DFT results

Task: estimate the PBEsol ΔSCF on r2SCAN+rVV10 geometries result for a surface Co atom (bonded to 7 Si, and to 2 C of the adsorbate; 0.4 Å below the adsorbate-free surface's top heavy atom) beside intact adsorbed CpH on bare CoSi2(111), ending in a Si-Co-Si trilayer (coverage 0.91 per nm²) (remark: its lab check passed, but had no case like this).
Answer: Co 2p3/2 core-level shift with respect to the substrate line -0.08 eV